Simulation summary

Compound	Symmetry	System	Method	Remark	Result
GeZr3SnO10	R3m	-	DFT-PBEsol	-	E_f -2.63 eV atom⁻¹
TiRu6Si5	Cmmm	-	HSE03	-	mean atomic volume 12.5 Å3/atom
Li4Cu3	No. 139	-	DFT-PBEsol	-	mass per unit volume 3.797 g/cc; average nearest-neighbor distance 2.573 Å; cell parameter a 2.606 Å; cell length c 28.14 Å; average distance from the Li site to its 14 nearest neighbors 2.897 Å
Hf4ZrMn5	P4/mmm	no spin	DFT-PBEsol	-	mean atomic volume 15.2 Å3/atom
Ir3NiGe4	No. 6	-	DFT-r2SCAN	-	cell parameter a 5.496 Å; unit cell dimension b 3.536 Å; cell length c 6.231 Å; mass per unit volume 12.70 g/cc; average nearest-neighbor distance 2.445 Å; conventional unit cell angle β 90.11 degrees
La2Sn2O7	Fd-3m	-1% uniaxial strain along [001]	DFT-PBEsol	-	mean atomic volume 13.9 Å3/atom
Pt2NiAl3	No. 122	-	SevenNet-l3i5 (machine-learned potential)	-	E_f -0.64 eV atom⁻¹
CdVF6	No. 225	ferromagnetic	DFT-HSE06	-	maximum local spin moment 0.987 μB
HfMoSn2S8	No. 12	+0.8% biaxial strain parallel to (001)	r²SCAN-L	-	calculated E_gap 0.00 eV
ZrAu2Al	No. 194	-2.4% biaxial strain parallel to (0001)	LAK	-	calculated E_gap 0.00 eV
Ti6Fe2Co3Ir	I4mm	-4.5% biaxial strain in the (110) plane, other dimensions held	DFT-r2SCAN	-	density of electronic states g(E) within roughly 0.4 eV on either side of the Fermi level 0.562 states/eV per atom; degree of spin polarisation around E_F 58.36 %; maximum local spin moment 1.343 μB
Mn4FeRu3Ni4Ga4	No. 215	uniaxial strain ε = +0.75% along [111]	DFT-r2SCAN	-	density of electronic states g(E) within roughly 0.4 eV on either side of the Fermi level 0.519 states/eV per atom; degree of spin polarisation around E_F 61.39 %; maximum local spin moment 3.442 μB; strain energy 0.681 meV/atom; applied uniaxial stress (σ > 0 for tension) 2.251 GPa
HP2-silicon(IV) sulfide	No. 14	-	TASK	doubtful	m_h* (harmonic average over directions) 1.876 m_e
gamma-ZrH	P42/mmc	+1.6% biaxial strain in the (001) plane	DFT-PBEsol	-	density of electronic states g(E) within roughly 0.2 eV on either side of the Fermi level 0.532 states/eV per atom; strain energy 2.222 meV/atom; average in-plane normal stress (+ tensile, − compressive) 2.171 GPa
FeCoNi	No. 38	-	SevenNet-l3i5 (machine-learned potential)	-	frequency of the lowest Γ-point optical mode (negative values denote imaginary frequencies) 116.7 1/cm
BiGa2AlN4	No. 42	-	revPBE0	-	calculated E_gap 1.37 eV
PbTiH4	No. 166	-	DFT-HSE06	without LO-TO splitting	highest phonon wavenumber at q = 0 (without LO–TO splitting) 1517 1/cm
Lu3TlC	No. 221	-	DFT-PBEsol	-	K_0 95 GPa
Hf2Ir2Zn	No. 127	-	DFT-r2SCAN	-	cell parameter a 7.592 Å; cell length c 3.111 Å; mass per unit volume 14.94 g/cc; average nearest-neighbor distance 2.726 Å
Y3Sc3C2	No. 12	ordered C2/m structure with 61% unlike-atom pairs	DFT-r2SCAN	-	mean atomic volume 22.7 Å3/atom
Ta5Nb3N6	C2/m	-	DFT-r2SCAN	-	density of electronic states g(E) within roughly 0.4 eV on either side of the Fermi level 0.327 states/eV per atom; Hill shear modulus 167.6 GPa; Young's modulus (Voigt–Reuss–Hill average) 427.9 GPa; ν_H 0.276; longitudinal wave velocity of the polycrystalline aggregate 6.524 km s⁻¹; polycrystalline shear wave velocity 3.627 km s⁻¹
LiH	P63/mmc	-	DFT-PBEsol	-	frequency of the lowest Γ-point optical mode (negative values denote imaginary frequencies) 341.5 1/cm
YLuH2O2S2	No. 6	+1.2% biaxial strain parallel to (001)	DFT-PBEsol	-	lowest photon energy hν with α ≥ 10 μm⁻¹ 3.540 eV; power reflection coefficient at 589 nm 18.61 %; refractive index at a wavelength of 589 nm 2.517; imaginary part of the refractive index at 589 nm 0.000; refractive index at a wavelength of 193 nm 2.168; imaginary part of the refractive index at 193 nm 1.449
AgZrPO5	No. 15	-	MACE-MPA-0 (machine-learned potential)	-	Hill shear modulus 28.87 GPa; Young's modulus (Voigt–Reuss–Hill average) 78.76 GPa; ν_H 0.364; longitudinal wave velocity of the polycrystalline aggregate 5.418 km s⁻¹; polycrystalline shear wave velocity 2.505 km s⁻¹; θ_D from elastic constants 348.7 K
PdAg6	No. 166	pressurized to 10 GPa	DFT-PBEsol	-	mean atomic volume 15.3 Å3/atom
SnGeSe4	No. 112	-	MACE-MPA-0 (machine-learned potential)	-	mean atomic volume 30.6 Å3/atom
InGa5AsBi5	No. 156	-	PET-MAD-S 1.6 (machine-learned potential)	-	Hill shear modulus 25.25 GPa; Young's modulus (Voigt–Reuss–Hill average) 63.71 GPa; single-crystal elastic constant C11 83.05 GPa; single-crystal elastic constant C12 28.45 GPa; single-crystal elastic constant C13 22.04 GPa; single-crystal elastic constant C33 89.52 GPa
ThPb	R-3m	-	DFT-r2SCAN	-	E_f -0.28 eV atom⁻¹
InGa3B4Se8	No. 156	-	HSE06+D3	-	calculated min. direct gap 0.994 eV
Hf2TiSiO8	No. 35	-	GLLB-SC	-	m_h* (harmonic average over directions) 2.901 m_e
Pt2NbS6	No. 12	-	r²SCAN-L	-	calculated E_gap 0.00 eV
C8H12	No. 15	pressurized to 2 GPa	HSE06+D3(BJ)	-	calculated E_gap 7.32 eV